Task: estimate the RPBE//r²SCAN+rVV10 result for the reaction AlMe2(OiPr) → C5H12AlO* + H* (by C-H scission; AlMe2(OiPr) = isopropoxodimethylaluminium) on bare ruthenium(0001) (1.01 nm² supercell) (remark: not checked against measurements).
Answer: energy of the adsorbed products relative to the separated reactants -1.06 eV

Task: estimate the rev-vdW-DF2//r²SCAN+rVV10 result for the reaction Mo(PhEt)2 → Mo(PhEt)* + PhEt* (Mo(PhEt)2 = bis(ethylbenzene)molybdenum) at a full inhibitor layer of acetylacetone (enol) (bound by Hacac → C5H7O2* + ½ H2; 3.3 per nm²), less one molecule per cell, on bare molybdenum(110) (1.54 nm² supercell) (remark: not checked against measurements; a spectator ligand has slipped on or left its metal; other bonds change too).
Answer: energy of the adsorbed products relative to the separated reactants -0.36 eV